Within r²SCAN, CaZnP2 (P21/m, #11) is found to have a magnetic moment of 0.00 μB/atom.
GdYCu2O4 (R-3m, #166) was studied in r²SCAN, where its magnetic moment equals 0.00 μB/atom.